Calculated properties

When one impact of a neutral 5 eV F atom on amorphous SiO2 surface with a free OH density of 1.4 nm⁻² (incident along the normal, aimed at a point 0.1 Å from the highest Si atom, on a line that passes 1.28 Å from O at the top and 1.96 Å from H 0.1 Å above the top, slab at 0 K) is calculated with r2SCAN molecular dynamics (remark: not checked against measurements; one trajectory, not a mean; a learned potential made the glass), the relaxed depth of the F that stays, relative to the highest host atom, positive downward is 0.4 Å, the number of original slab bonds still broken between the remaining atoms after relaxation is 0.00 and the newly formed bond count in the slab among the atoms that remain, after relaxation is 0.00.